Calculated properties

compound  space group  method  remark  energy of mixing ΔE<sub>mix</sub> (reference states: Y<sub>3</sub>NiCu<sub>2</sub>Al<sub>3</sub> and Y<sub>3</sub>NiLi<sub>2</sub>Al<sub>3</sub>, both in space group P-62m) [meV per atom]
hexagonal Y<sub>6</sub>Ni<sub>2</sub>LiCu<sub>3</sub>Al<sub>6</sub>  P-6, hexagonal  DFT-r2SCAN  doubtful: it includes the strain energy of another functional's geometry  1.678